We ran rMS-RPBEl on the (001) surface of BaPtAl2 [Cmcm] (7.3 Å film) (remark: doubtful: it includes the strain energy of another functional's geometry) and found that its surface energy per unit area is 0.95 J m⁻².
When the (110) surface of HfZr2Zn3 [P4/mmm, #123] (4.6 Å thin film) is calculated with DFT-HSE06 (remark: doubtful: it includes the strain energy of another functional's geometry), the surface energy per unit area is 1.92 J m⁻².
When the (110) surface of Zr3In2Al [P4/mmm, #123] (4.4 Å thin film) is calculated with r²SCAN+SOC (remark: doubtful: it includes the strain energy of another functional's geometry), the surface energy per unit area is 1.45 J m⁻².
We ran DFT-r2SCAN on the (001) surface of rock-salt cerium antimonide (15.7 Å thin film) and found that its surface energy per unit area is 0.57 J m⁻².
We ran DFT-HSE06 on the (001) surface of scheelite-type scandium vanadate (10.6 Å thin film) and found that its surface energy per unit area is 0.52 J m⁻².
When the (101) surface of SrB2C2 [I4/mcm] (8.9 Å film) is calculated with HISS (remark: doubtful: it includes the strain energy of another functional's geometry), the surface energy per unit area is 1.33 J m⁻².
We ran DFT-HSE06 on the (110) surface of LaYPdCu [F-43m, #216] (5.0 Å thin film) (remark: doubtful: it includes the strain energy of another functional's geometry) and found that its surface energy per unit area is 0.79 J m⁻².
We ran DFT-PBEsol on the (100) surface of Sr2MgSb2 [Cmc21, #36] (7.1 Å thin film) and found that its surface energy per unit area is 0.83 J m⁻².
We ran DFT-PBEsol on the (010) surface of LaN2 [C2/c, #15] (6.1 Å thin film) and found that its surface energy per unit area is 1.12 J m⁻².
When the (101) surface of Mg2NbPd3 [P4/mmm, #123] (5.6 Å thin film) is calculated with DFT-r2SCAN, the surface energy per unit area is 1.67 J m⁻².
When the (110) surface of RuB2 [Pmmn] (7.3 Å film) is calculated with MS0 (remark: doubtful: it includes the strain energy of another functional's geometry), the surface energy per unit area is 2.28 J m⁻².
We ran TM on the (110) surface of Ti2WNi [P4/mmm, #123] (10.9 Å thin film) (remark: doubtful: it includes the strain energy of another functional's geometry) and found that its surface energy per unit area is 2.75 J m⁻².